First-principles data

HSEsol run on MoN (space group P63/mmc) finished: electronic DOS in a window of about ±0.4 eV centered on the Fermi energy = 0.306 states/eV per atom
GGA-PBEsol run on Ti₃Pd₄ (space group No. 148), Va_Pd× center (14-fold site), supercell of 28 atoms finished: electronic DOS in a window of about ±0.4 eV centered on the Fermi energy = 1.055 states/eV per atom
HSE run on MnP-type tungsten monophosphide (space group No. 62), Pb_W center, 1 out of 16 finished: electronic DOS in a window of about ±0.4 eV centered on the Fermi energy = 0.373 states/eV per atom
GGA-PBEsol run on rhombohedral barium bismuth oxide, Ag_Bi center (site 1 of 2), with 12.5% silver finished: electronic DOS in a window of about ±0.4 eV centered on the Fermi energy = 0.109 states/eV per atom
r²SCAN run on NbPt₁₂Zn₃ (space group No. 123), Co_Pt center (site 2 of 5), 1 out of 24 finished: electronic DOS in a window of about ±0.4 eV centered on the Fermi energy = 0.623 states/eV per atom, spin polarization P close to the Fermi level = -1.56 %, maximum spin magnetic moment on a single atom = 2.271 μB
r²SCAN run on Mg8YAg4 (space group C2/m), Li substituting for Mg (12-fold site), 1 in 16 finished: electronic DOS in a window of about ±0.4 eV centered on the Fermi energy = 0.471 states/eV per atom
LDA run on La2Cr2CSi2 (space group I4/mmm) finished: electronic DOS in a window of about ±0.4 eV centered on the Fermi energy = 0.889 states/eV per atom
HSE run on ZrNiInSe₃ (space group No. 63), Va_Zr× center, supercell of 36 atoms finished: electronic DOS in a window of about ±0.4 eV centered on the Fermi energy = 0.416 states/eV per atom